Simulation summary

crystal  space group  system  method  remark  isotropic aggregate VP [km s⁻¹]  transverse wave speed cT in a polycrystalline solid [km s⁻¹]  elastic-constant Debye temperature TD [K]
NbRu2In  Fm-3m  -  PET-OMat-S (machine-learned potential)  -  5.648  3.025  396.7
half-Heusler NbIrGe  -  -  PET-OMat-S (machine-learned potential)  -  5.144  2.585  327.5
CsLi3Ta4Se12  Im-3  -  MACE-MPA-0 (machine-learned potential)  -  3.493  1.907  220.4
Ta3Ni  #223  at the lattice parameters of Ta3Pd  SevenNet-0 (machine-learned potential)  -  3.709  1.492  193.4
PtCo2  #227  -  MACE-MPA-0 (machine-learned potential)  -  4.829  2.300  331.9
IrPd3  #221  -  DFT (LDA)  -  5.126  2.496  346.3
Sr2CoO3H  #71  -  DFT-r2SCAN  -  5.871  3.545  507.6
Sr3CaO4  Pm-3m  -  rigid-ion Morse (force field)  -  5.530  3.112  407.5
double perovskite barium manganese tungstate  -  -  SevenNet-l3i5 (machine-learned potential)  not the ground state  5.334  2.853  388.9
ordered In0.25Al0.5Ga0.25P0.75Sb0.25  #44  -  PET-OMat-S (machine-learned potential)  -  5.310  3.011  343.9
ZrCo7  #225  -  PET-OMat-S (machine-learned potential)  -  5.300  2.682  390.6
Na2LiVH6  #225  -  PET-OMat-S (machine-learned potential)  -  6.166  3.680  555.8
HfZn7  #225  -  PET-OMAD-S (machine-learned potential)  -  4.043  1.918  258.6
CoNi7  #225  -  MEAM (force field)  -  6.000  3.252  486.5
IrPt  #166  -  DFT-PBEsol  -  4.918  2.577  351.6
YPtSn  #216  -  MACE-MPA-0 (machine-learned potential)  -  3.066  1.353  155.2